We ran DFT (r2SCAN) on CO2 [No. 33] and found that its Debye temperature ΘD from the average sound velocity is 1100 K. In the lab, CO2 (solid, Pa-3) shows a Debye temperature of 140 K (calorimetric, from low-temperature heat capacity).

We ran SevenNet-0 (machine-learned potential) on Ta3W2N5 [No. 187] and found that its incompressibility is 327 GPa.

When YCuInAl4 [No. 123] is calculated with SevenNet-l3i5 (machine-learned potential), the V/N is 19.1 Å³ per atom.

We ran hybrid DFT (HSE06) on SrMgZn2F8 [Cmmm] (+1.6% biaxial strain in the (001) plane) and found that its calculated energy gap is 7.24 eV.

When LaZnAs [No. 156] is calculated with hybrid DFT (HSE06) (remark: doubtful: it includes the strain energy of another functional's geometry), the enthalpy of formation is -0.99 eV/atom.

We ran DFT (PBEsol) on TlPbBr3 [No. 161] and found that its enthalpy of formation is -0.97 eV/atom.

We ran PET-OMat-S (machine-learned potential) on Hf4CN3 [No. 139] (remark: without LO-TO splitting) and found that its top zone-centre optical mode is 597 cm⁻¹.

We ran hybrid DFT (HSE06) on Ta2CuPdAl2 [No. 12] and found that its enthalpy of formation is -0.43 eV/atom.

We ran PET-OMat-S+D3(BJ) (machine-learned potential) on NaLiCdSnS3Se [No. 1] and found that its enthalpy of formation is -0.86 eV/atom.

We ran hybrid DFT (HSE06) on Ta2NbMo3 [R-3m] and found that its electronic density of states near the Fermi level (within about 0.2 eV) is 0.476 states/eV per atom.

We ran HISS on Zr2V2CN3 [No. 65] and found that its electronic density of states near the Fermi level (within about 0.2 eV) is 0.132 states/eV per atom.

We ran DFT (PBEsol) on Cs2Pb2O3 [No. 166] (remark: doubtful) and found that its orientationally averaged electronic relative permittivity εr,∞ is 4.959 and its zero-frequency electronic refractive index (directional average) is 2.227.